Computed values

Formula & System & Theory & Remark & Result \\
\hline
reduced-density amorphous InGaZnO4 (ρ = 4.75 g cm⁻³) & O atom (bonded to 2 In and 1 Ga at 1.84 to 2.15 Å), melt-quench model no. 2, without defects & HSE06 on r²SCAN geometries & such values missed their lab check; a learned potential made the glass & ¹⁷O QCC (C_Q) 6.03 MHz \\
wurtzite Al0.75Sc0.25N with La on 16.7% of the cation sites & (0001) film at -3% biaxial strain, one quasi-random Al28Sc12La8N48 cell, lowest unconstrained path found for polarization reversal in 48 formula units & HSE06 on r²SCAN+rVV10 geometries & not checked against measurements; the path passes a structure below both polar states; the saddle is unconfirmed & ferroelectric switching barrier 11.5 meV per formula unit \\